Compound; System; Functional; Remark; TS energy relative to separated reactants [eV]; E_a from the adsorbed state [eV]
methylated amorphous SiO2 (a model of SiOCH), with 2.8 Si-CH3 and 1.4 OH per nm²; "reaction [C2H3O2]* + Ru(EtCp)(dmpd) → dmpd* + [C2H3O2]Ru(EtCp) (Ru(EtCp)(dmpd) = (2,4-dimethylpentadienyl)(ethylcyclopentadienyl)ruthenium) at a full inhibitor layer of acetic acid (bound by AcOH + OH* → C2H3O2* + H2O; 0.7 per nm²), 1.45 nm² cell"; optB88-vdW//r²SCAN+rVV10; "not checked against measurements; a higher saddle may lie on the way; from a constrained structure, not a true saddle; one patch of a glass that a learned potential made; the slab may have a lower form"; 3.03; 3.94
clean Ru(0001); "reaction [C5HF6O2]* + HfCp(NMe2)3 → NMe2* + [C5HF6O2]Hf(C5H5)(NMe2)2* (HfCp(NMe2)3 = (cyclopentadienyl)tris(dimethylamido)hafnium) at a full inhibitor layer of hexafluoroacetylacetone (enol) (bound by Hhfac → C5HO2F6* + ½ H2; 2.5 per nm²), 1.57 nm² surface unit cell"; optB88-vdW//r²SCAN+rVV10; "not checked against measurements; from a constrained structure, not a true saddle"; 2.92; 3.97